Calculated properties

We ran optB88-vdW on IrIn₂O₆ in Pnnm and found that its mean density of states in a window of roughly ±0.4 eV centred on EF is 0.545 states/eV per atom.

We ran DFT (LDA) on NiAu₂In in P4/mmm and found that its mean density of states in a window of roughly ±0.4 eV centred on EF is 0.477 states/eV per atom.